Simulation summary

1. V_O in a stack of (010) m-ZrO2 between (001) TiN electrodes, at interface 1, 2.0 Å away from the last atomic plane of the electrode, bonded to 1×Ti and 2×Zr, 9.2×10¹³ cm⁻²: r2SCAN (remark: one site in one model; not checked against measurements) scavenging energy to move this site's O into the electrode (negative if favourable) (on an inner site of the electrode's N in its middle plane, which is pushed towards the interface or into it) 7.60 eV